Calculated properties

| formula | case | method | remark | result |
|---|---|---|---|---|
| reaction 3/2 [RhCl3]2(g) + 17/2 SiH3N(CH3)2(g) → Rh3Si4(s) + 17/2 HN(CH3)2(g) + 9/2 SiCl2(g) + 17/2 H2(g) | - | RPBE//rev-vdW-DF2 | this method missed its lab check, putting depositions too far uphill | reaction energy (electronic) -9.46 eV; free energy change of the reaction at 200 °C, 1 bar of each gas -16.02 eV; free energy change of the reaction at 300 °C, 1 bar of each gas -17.38 eV; free energy change of the reaction at 400 °C, 1 bar of each gas -18.72 eV |
| Mo 6-mer on clean Si(100) reconstructed p(2×2) with buckled dimers | lowest-energy non-flat-lying structure | r2SCAN+rVV10 | may include a change of the surface itself; an atom lies within the surface | r_min(Mo-Mo) within the cluster 2.30 Å; nearest-neighbor distance to a surface Si atom 2.39 Å; net atomic charge summed over the cluster, Bader method 1.43 e; cluster net spin magnetic moment from Hirshfeld analysis 1.5 μ_B; cluster adhesion energy referenced to the unrelaxed gas-phase cluster in its supported shape (positive means bound) 16.87 eV |
| gaseous ZrMe(OMe) | name: methoxo(methyl)zirconium | ωB97M-V//ωB97X-D3(BJ) | the singlet is spin-contaminated, so the true gap may differ much; a ground state's spin is unsure | Eel(S = 0) − Eel(S = 1) -0.04 eV |
| single Cl-for-O substitution in an amorphous oxide with cation composition In:Ga:Zn = 5:1:3 | at an O site originally bonded to In at 2.07 Å, Zn at 2.15 Å, In at 2.23 Å, In at 2.34 Å, Fermi level at the conduction band minimum, against ½Cl2 and ½O2 | HSE | a learned potential made the glass; not checked against measurements; one site in one model; may include the glass's own relaxation | energy of formation for charge state +1 0.32 eV |